Computed values

Compound  Space group  System  Theory  Remark  Result
rhombohedral WTiS₂Se₂  R3m, #160  -  LDA  -  formation enthalpy -1.07 eV/atom
cubic Zn₃CdSn₈  Pm3̄m, #221  -  r2SCAN  doubtful: differences from other cells or methods may come from unequal k-meshes, smearings or other settings; without LO-TO splitting  highest phonon wavenumber at q = 0 (without LO–TO splitting) 142 cm⁻¹
orthorhombic Al₂B₄N₃P₃  C222, #21  [100] axis strained uniaxially by +3%  PET-OMat-S (machine-learned potential)  -  elastic strain energy 9.064 meV/atom; σ (uniaxial, tension positive) 9.601 GPa
MoP2  C2/m  -  r2SCAN  -  volume per atom 14.6 A^3/atom